## InGaZnO4 in the amorphous phase, O atom (of a hydroxyl; neighbours In at 2.23 Å (which has 5 O), In at 2.28 Å (6 O), In at 2.52 Å (6 O); H at 0.974 Å; 0.97 Å from the defect) at interstitial H (charge +1; as a hydroxyl; nearest metals In at 2.4 Å, In at 2.6 Å, Ga at 2.9 Å, In at 3.0 Å and Ga at 3.1 Å)
DFT (r2SCAN) results
remark: not checked against measurements; a learned potential made the glass; without the cell's charged background, about 0.2 eV higher per unit of positive charge; with the core hole its sign may differ
initial-state O 1s core-level binding energy shift relative to the O average in the defect-free film: 0.86 eV
O 1s binding energy shift without final-state effects, relative to the same atom in the absence of the defect: 1.41 eV